Within rev-vdW-DF2, the band of the Si-O stretch of O bonded to Hf and Si (mixed with the Hf-O stretch of O bonded to Hf and Si; one mode per cell) at the reacting site after the step O-HfBr3* + H2O → O-HfBr2(OH)* + HBr (earlier: HfBr4 binds at O-H and loses Br as HBr) on low-cristobalite SiO$_2$(101) (single-silanol coverage: 4.9 nm⁻²) (cell covering 1.6 square nanometres) (remark: the product may have lower forms) is found to have a mean internuclear distance r of the bonds taking part in the stretch of 1.622 Å.